First-principles data

1. ScAuSi (P63mc): r2SCAN percentage of solar radiation absorbed by an opaque slab 49 %, T_vis of a 10 nm film 16 %, width of the hyperbolic region 0.00 eV, mean interband ε″ (800–2500 nm) 15
2. Ag2CaSiTe4 (I222, No. 23): r2SCAN+rVV10 percentage of solar radiation absorbed by an opaque slab 68 %, T_vis of a 10 nm film 50 %, width of the hyperbolic region 0.00 eV, mean interband ε″ (800–2500 nm) 0.61
3. trigonal Bi2Ge2Te5: r2SCAN+rVV10 percentage of solar radiation absorbed by an opaque slab 36 %, T_vis of a 10 nm film 7 %, width of the hyperbolic region 0.00 eV, mean interband ε″ (800–2500 nm) 24
4. HfN (P6_3/mmc, No. 194): r2SCAN percentage of solar radiation absorbed by an opaque slab 41 %, T_vis of a 10 nm film 23 %, width of the hyperbolic region 0.00 eV, mean interband ε″ (800–2500 nm) 29
5. BiCaLaO (P4/nmm, No. 129): r2SCAN+rVV10 percentage of solar radiation absorbed by an opaque slab 70 %, T_vis of a 10 nm film 51 %, width of the hyperbolic region 0.00 eV, mean interband ε″ (800–2500 nm) 2.8
6. Eu2O6S (C2/c, No. 15): r2SCAN percentage of solar radiation absorbed by an opaque slab 89 %, T_vis of a 10 nm film 89 %, width of the hyperbolic region 0.00 eV, mean interband ε″ (800–2500 nm) 2.3
7. NiTa2Te5 (Cmcm, No. 63): r2SCAN+rVV10 percentage of solar radiation absorbed by an opaque slab 58 %, T_vis of a 10 nm film 35 %, width of the hyperbolic region 0.07 eV, mean interband ε″ (800–2500 nm) 14
8. As3LaY2 (Immm, No. 71): r2SCAN+rVV10 percentage of solar radiation absorbed by an opaque slab 63 %, T_vis of a 10 nm film 43 %, width of the hyperbolic region 0.00 eV, mean interband ε″ (800–2500 nm) 7.9
9. Cu2GeHgSe2Te2 (C2, No. 5): r2SCAN+rVV10 percentage of solar radiation absorbed by an opaque slab 64 %, T_vis of a 10 nm film 47 %, width of the hyperbolic region 0.00 eV, mean interband ε″ (800–2500 nm) 7.8
10. AsCoTe (P2_1/c, No. 14): r2SCAN percentage of solar radiation absorbed by an opaque slab 49 %, T_vis of a 10 nm film 16 %, width of the hyperbolic region 0.00 eV, mean interband ε″ (800–2500 nm) 9.5
11. PdSe4Te (C2/m, No. 12): r2SCAN+rVV10 percentage of solar radiation absorbed by an opaque slab 48 %, T_vis of a 10 nm film 15 %, width of the hyperbolic region 0.00 eV, mean interband ε″ (800–2500 nm) 9.3
12. AsBaMnO6 (P312, No. 149): r2SCAN+U percentage of solar radiation absorbed by an opaque slab 83 %, T_vis of a 10 nm film 94 %, width of the hyperbolic region 0.00 eV, mean interband ε″ (800–2500 nm) 5.8
13. AgGeTm (P-62m, No. 189): r2SCAN percentage of solar radiation absorbed by an opaque slab 50 %, T_vis of a 10 nm film 24 %, width of the hyperbolic region 0.00 eV, mean interband ε″ (800–2500 nm) 18
14. Cu2ZrTe2Se (C2/m): r2SCAN percentage of solar radiation absorbed by an opaque slab 64 %, T_vis of a 10 nm film 38 %, width of the hyperbolic region 0.00 eV, mean interband ε″ (800–2500 nm) 4.4
15. Zr2As2TeSe (Imm2): r2SCAN percentage of solar radiation absorbed by an opaque slab 53 %, T_vis of a 10 nm film 31 %, width of the hyperbolic region 0.00 eV, mean interband ε″ (800–2500 nm) 24
16. ZnSiAs2 (R3m): r2SCAN percentage of solar radiation absorbed by an opaque slab 68 %, T_vis of a 10 nm film 53 %, width of the hyperbolic region 0.00 eV, mean interband ε″ (800–2500 nm) 3.7
17. AlCoIrSc (F-43m, No. 216): r2SCAN percentage of solar radiation absorbed by an opaque slab 44 %, T_vis of a 10 nm film 30 %, mean interband ε″ (800–2500 nm) 49
18. Ga2H2Sr (P-3m1, No. 164): r2SCAN percentage of solar radiation absorbed by an opaque slab 60 %, T_vis of a 10 nm film 35 %, width of the hyperbolic region 0.00 eV, mean interband ε″ (800–2500 nm) 5.0
19. O2Ta3 (Aem2, No. 39): r2SCAN percentage of solar radiation absorbed by an opaque slab 52 %, T_vis of a 10 nm film 22 %, width of the hyperbolic region 0.00 eV, mean interband ε″ (800–2500 nm) 14
20. PbFCl-type ClEuO (P4/nmm, No. 129): r2SCAN percentage of solar radiation absorbed by an opaque slab 87 %, T_vis of a 10 nm film 85 %, width of the hyperbolic region 0.00 eV, mean interband ε″ (800–2500 nm) 2.2
21. half-Heusler BiGdPt: r2SCAN+rVV10 percentage of solar radiation absorbed by an opaque slab 54 %, T_vis of a 10 nm film 20 %, mean interband ε″ (800–2500 nm) 11
22. CGaSm3 (Pm-3m, No. 221): r2SCAN percentage of solar radiation absorbed by an opaque slab 51 %, T_vis of a 10 nm film 24 %, mean interband ε″ (800–2500 nm) 21
23. GeHMnNd (P4/nmm, No. 129): r2SCAN percentage of solar radiation absorbed by an opaque slab 52 %, T_vis of a 10 nm film 24 %, width of the hyperbolic region 0.00 eV, mean interband ε″ (800–2500 nm) 18
24. NiSnSe (Pca21): r2SCAN percentage of solar radiation absorbed by an opaque slab 45 %, T_vis of a 10 nm film 16 %, width of the hyperbolic region 0.00 eV, mean interband ε″ (800–2500 nm) 21
25. skutterudite As3Rh: r2SCAN percentage of solar radiation absorbed by an opaque slab 54 %, T_vis of a 10 nm film 20 %, mean interband ε″ (800–2500 nm) 3.8
26. ZrBr (R-3m): r2SCAN+rVV10 percentage of solar radiation absorbed by an opaque slab 65 %, T_vis of a 10 nm film 43 %, width of the hyperbolic region 0.00 eV, mean interband ε″ (800–2500 nm) 6.4
27. CdO6Pd2Pt (Cmmm, No. 65): r2SCAN percentage of solar radiation absorbed by an opaque slab 56 %, T_vis of a 10 nm film 32 %, width of the hyperbolic region 0.00 eV, mean interband ε″ (800–2500 nm) 10
28. Cs4NaAu3 (Pmm2): r2SCAN percentage of solar radiation absorbed by an opaque slab 72 %, T_vis of a 10 nm film 60 %, width of the hyperbolic region 0.00 eV, mean interband ε″ (800–2500 nm) 9.3
29. BaInSn (Imm2, No. 44): r2SCAN percentage of solar radiation absorbed by an opaque slab 48 %, T_vis of a 10 nm film 22 %, width of the hyperbolic region 0.00 eV, mean interband ε″ (800–2500 nm) 23
30. Nb4S8Zr (P6_3/mmc, No. 194): r2SCAN percentage of solar radiation absorbed by an opaque slab 61 %, T_vis of a 10 nm film 36 %, width of the hyperbolic region 0.00 eV, mean interband ε″ (800–2500 nm) 6.8
31. BaSiZn (P-6m2, No. 187): r2SCAN percentage of solar radiation absorbed by an opaque slab 56 %, T_vis of a 10 nm film 45 %, width of the hyperbolic region 0.00 eV, mean interband ε″ (800–2500 nm) 14
32. chalcopyrite CuInSe2 (I-42d, No. 122): r2SCAN percentage of solar radiation absorbed by an opaque slab 71 %, T_vis of a 10 nm film 52 %, width of the hyperbolic region 0.00 eV, mean interband ε″ (800–2500 nm) 3.1